When a (100) slab of In2AlPSb2 (space group I-4m2) (d_slab = 4.4 Å) is calculated with DFT (PBEsol), the conduction band minimum below the vacuum level is 3.99 eV. When CuSn4 (space group Ccce) is calculated with r2SCAN meta-GGA, the bulk modulus K is 56 GPa. When AlGa3Te2SSe (space group Cm) is calculated with r²SCAN+D3(BJ), the reciprocal of the direction-averaged inverse hole effective mass is 0.383 mₑ. We ran HSE06@PBE on a (110) slab of Li2SiO3 (space group Cmc21) (d_slab = 4.7 Å) and found that its calculated Eg (direct) is 5.445 eV. When a (110) slab of YHf4Ru5 (space group P4/mmm) (d_slab = 9.1 Å) is calculated with vdW-DF2, the mean density of states in a window of roughly ±0.2 eV centred on EF is 0.795 states/eV per atom. When a Ge atom occupying a Ga lattice site (site 1 of 2) in Mn5ZnGa4 (space group P4/mmm) (dopant: Ge, 12.5%) is calculated with DFT-LDA, the mean density of states in a window of roughly ±0.4 eV centred on EF is 0.669 states/eV per atom, the electron spin polarization in an energy window around EF is -25.17 %, the net spin magnetic moment per cell is 23.16 μ_B and the largest single-site spin moment (m_max) is 2.395 μ_B. When neutral S on the As site (site 1 of 2) in Y8SiAs4S3 (space group R-3m) (32-atom supercell, referenced to the pure elements) is calculated with r²SCAN+SOC (remark: doubtful: it includes the strain energy of another functional's geometry), the formation energy is -0.92 eV. We ran r²SCAN+SOC on a (100) slab of BaMg2AgSi (space group I4mm) (d_slab = 6.8 Å) and found that its mean density of states in a window of roughly ±0.2 eV centred on EF is 0.602 states/eV per atom.